DFT results

[DFT-r2SCAN] α-Ga₂O₃ (R-3c) with W at 3.12% of the Ga positions and a dopant density of 1.3 × 10²¹ /cm³, neutral-dopant supercell, cell held at the pristine r2SCAN lattice, point symmetry 3 at the site, spin-orbit coupling omitted (remark: not checked against measurements): calculated mean energy of the majority-spin impurity band in the gap (above the valence band edge) = 3.50 eV, calculated bottom of the majority-spin impurity band in the gap (above the valence band edge) = 3.49 eV, calculated top of the majority-spin impurity band in the gap (above the valence band edge) = 3.51 eV, filling of the majority-spin impurity band in the gap = 100 %, share on W of the majority-spin impurity band in the gap = 78 %, share on W's neighbors of the majority-spin impurity band in the gap = 12 %
[TASK on r2SCAN geometries] SiGe (space group F-43m) doped with Mn to 1.5×10²¹ cm⁻³ (6.25% substitution of Ge), ordered-alloy model without spin-orbit coupling, periodic arrangement of neutral dopant atoms, undoped bulk r2SCAN cell dimensions (remark: not checked against measurements; its carriers are neither clearly free nor bound; the valence band edge is ill-defined): calculated mean energy of the majority-spin impurity band in the gap (above the valence band edge) = 0.20 eV, calculated bottom of the majority-spin impurity band in the gap (above the valence band edge) = -0.20 eV, calculated top of the majority-spin impurity band in the gap (above the valence band edge) = 0.80 eV, filling of the majority-spin impurity band in the gap = 12 %, share on Mn of the majority-spin impurity band in the gap = 24 %, share on Mn's neighbors of the majority-spin impurity band in the gap = 26 %
[LAK on r2SCAN geometries] F-43m ZnSe host with gallium incorporated at 3.12% of the zinc lattice positions (6.9×10²⁰ cm⁻³), neutral dopants in a periodic supercell, undoped r2SCAN lattice parameters, without SOC (remark: not checked against measurements; its carriers are neither clearly free nor bound): calculated mean energy of the majority-spin impurity band in the gap (above the valence band edge) = 2.27 eV, calculated bottom of the majority-spin impurity band in the gap (above the valence band edge) = 1.90 eV, calculated top of the majority-spin impurity band in the gap (above the valence band edge) = 2.34 eV, filling of the majority-spin impurity band in the gap = 97 %, share on Ga of the majority-spin impurity band in the gap = 35 %, share on Ga's neighbors of the majority-spin impurity band in the gap = 45 %
[HSE06 on r2SCAN geometries] F-43m AlAs host with oxygen incorporated at 3.12% of the arsenic lattice positions (6.8×10²⁰ cm⁻³), ordered neutral dopants, r2SCAN lattice parameters of the pristine host, site symmetry 3m, spin-orbit coupling neglected (remark: not checked against measurements): calculated mean energy of the majority-spin impurity band in the gap (above the valence band edge) = 1.04 eV, calculated bottom of the majority-spin impurity band in the gap (above the valence band edge) = 0.78 eV, calculated top of the majority-spin impurity band in the gap (above the valence band edge) = 1.10 eV, filling of the majority-spin impurity band in the gap = 100 %, share on O of the majority-spin impurity band in the gap = 11 %, share on O's neighbors of the majority-spin impurity band in the gap = 35 %